DFT results

MnNbPdSe4 [Cm] / r²SCAN / dNN(Nb–Se) 2.50 Å / dNN(Pd–Se) 2.54 Å / dNN(Mn–Se) 2.62 Å
(NH4)2PtI6 [Fm-3m] / r2SCAN+rVV10 / dNN(N–H) 1.03 Å / dNN(Pt–I) 2.68 Å
BaCa2Zn [P4/mmm] / r²SCAN / dNN(Ca–Zn) 3.21 Å / smallest barium–barium separation d_min 3.80 Å
Sc5MnIr6 [Immm] / r²SCAN / dNN(Sc–Ir) 2.71 Å / dNN(Mn–Ir) 2.75 Å
Zn2MnTe3 [P3m1] / r2SCAN+rVV10 / dNN(Zn–Te) 2.63 Å / dNN(Mn–Te) 2.69 Å
Sr2NF [I41/amd] / r²SCAN / dNN(Sr–N) 2.52 Å / dNN(Sr–F) 2.64 Å
LiSr2TaN3F [Pbca] / r²SCAN / dNN(Li–F) 1.90 Å / dNN(Ta–N) 1.91 Å / dNN(Sr–F) 2.53 Å / dNN(Sr–N) 2.60 Å
Y2Zn16Ga [R3m] / r²SCAN / smallest zinc–zinc separation d_min 2.51 Å / dNN(Zn–Ga) 2.55 Å / dNN(Y–Ga) 3.03 Å / dNN(Y–Zn) 3.07 Å